formula; symmetry; method; result
ScHf2Cu4Si4; Immm; r²SCAN; "nearest neighbours (Cu–Si) 2.34 Å; nearest neighbours (Sc–Si) 2.78 Å; nearest neighbours (Hf–Si) 2.80 Å"
Cs₂NaAlH₆; No. 225; r2SCAN shifted to the HSE06 gap; "onset of direct absorption at 10 per μm 4.86 eV; direct absorption at 589 nm 0.00 per μm; efficiency of an ideal solar cell 0.5 μm thick by direct absorption 0.0 %"
Ag2InGaTe4; I-4; r2SCAN+rVV10 shifted to the HSE06 gap; "refractive index at long wavelengths 3.02; electronic permittivity 9.12; refractive index at 589 nm 3.66; birefringence at long wavelengths 0.002; birefringence at 589 nm 0.001; onset of direct absorption at 1 per μm 1.25 eV"
La₅Si₃N; No. 140; HSE; sizes of the largest moments within atomic spheres (La) 0.35 μB